Computed values

| Crystal | Space group | System | Method | Remark | Result |
|---|---|---|---|---|---|
| WSe2 | P-6m2 | - | r2SCAN+rVV10 | - | exfoliation energy 21.5 meV/Å²; exfoliation energy 68 meV/atom; exfoliation energy from a better stacking 22.8 meV/Å²; layer ionisation energy 5.35 eV |
| tetragonal ordered AlAs₀.₅P₀.₅ | P4̄m2, no. 115 | Al vacancy defect | r2SCAN with HSE06 band edges | further charges may be stable | emission width at 300 K (electron capture at charge 0) 0.28 eV |
| Ca2V2O7 | C2/m | Si on V's site | r2SCAN with HSE06 band edges | further charges may be stable | zero phonon line (electron capture at charge 0) 3.17 eV; relaxation energy (electron capture at charge 0) 1.01 eV; mean phonon energy (electron capture at charge 0) 66 meV; lower bound on the Huang Rhys factor (electron capture at charge 0) 15.3; classical barrier to nonradiative capture (electron capture at charge 0) 1.16 eV; emission peak if radiative (electron capture at charge 0) 2.17 eV |
| tetragonal SrMgIn₃ | I4̄m2, no. 119 | neutral Mg vacancy defect, under magnesium-rich conditions | r²SCAN | - | formation energy 0.75 eV |
| orthorhombic ordered Cd₀.₂Zn₀.₈Te₀.₈Se₀.₂ | Imm2, no. 44 | F-for-Te substitution, Wyckoff 4d, x = 0, y = 0.3, z = 0.28 | HSE | - | transition level above valence band (+1/-1) 1.50 eV; transition level below conduction band (+1/-1) 0.53 eV |
| CaVₓMn₁₋ₓO₃ (x = 0.5) | Pnma, no. 62 | randomly substituted solid solution | HSE | - | calculated band gap 1.77 eV |
| sulvanite-type Cu3VTe4 | P-43m | Cu and V on each other's sites, charge: 0 | r2SCAN+rVV10 | - | energy to exchange two nearby atoms 2.24 eV |
| monoclinic CuZnGaSe₃ | Cm, no. 8 | Cu vacancy defect, growth conditions most conducive to defect formation | r2SCAN with HSE06 band edges | - | formation energy with Fermi level at valence band top (charge 0) 0.48 eV; formation energy with Fermi level at valence band top (charge -1) 0.53 eV |
| orthorhombic MgCd₂Se₂S | Cmc2₁, no. 36 | Se-on-S antisite defect, growth conditions most conducive to defect formation | r2SCAN+rVV10 with HSE06 band edges | Its formation energy is below zero at every Fermi level, so either the crystal takes up this defect in bulk, or a competing phase that would limit it isn't listed | formation energy with Fermi level at valence band top (charge 0) -0.22 eV |
| Sr2FeTaO6 | P21/c | O migration by the vacancy mechanism, charge: -2, path: the easiest that leads in all three directions | r2SCAN+U on a learned potential's paths | - | migration barrier in all three directions 0.86 eV |
| C14 YOs₂(101̄0) surface | P6₃/mmc, no. 194 | outermost layer Y₂Os, subsurface 2 Os | r²SCAN | - | surface energy 2.24 J/m2 |
| cubic chromium monogermanide (CrGe) | P2₁3, no. 198 | (1 1 1)-oriented surface, outermost layer Cr, subsurface 2 Ge and, on the other side, outermost layer Ge, subsurface 3 Cr | r²SCAN | - | mean surface energy 1.24 J/m²; mean tensile surface stress averaged over directions 0.5 N/m |
| Rb2RuO4 | Pnma | (001) surface, ending in Rb over 2 O, from the bulk band edges | HSE | - | ionization potential 4.52 eV |
| cubic rubidium hexachloroplatinate (Rb₂PtCl₆) | Fm3̄m, no. 225 | O-for-Cl substitution, growth conditions most conducive to defect formation | r2SCAN+rVV10 with HSE06 band edges | - | formation energy with Fermi level in mid gap 1.65 eV |
| Sr₂V₀.₇₅Ru₀.₂₅O₄ | I4/mmm, no. 139 | randomly substituted solid solution | r2SCAN+U | One of its two starts of the spins gave no result, and may have been far lower, so its energies are only upper limits | mean nearest neighbour distances (V–O) 1.93 Å; mean nearest neighbour distances (Ru–O) 1.99 Å |
| Mg6SeS5 | C2/m | N on Se's site, in the growth that favours it most | r2SCAN with HSE06 band edges | further charges may be stable | formation energy with Fermi level at valence band top (charge 0) 2.27 eV; formation energy with Fermi level at valence band top (charge -1) 2.86 eV |